[rev-vdW-DF2] Hf2GeN in P63/mmc: volume = 15.1 Å³ per atom
[PET-OMat-S (machine-learned potential)] AlHf2SiGe in Imm2: volume = 17.4 Å³ per atom
[r²SCAN] Mo3Ti3Ge2Si in P-62m: volume = 15.4 Å³ per atom
[BEEF-vdW] CuGaSn2O6 in R3: volume = 12.0 Å³ per atom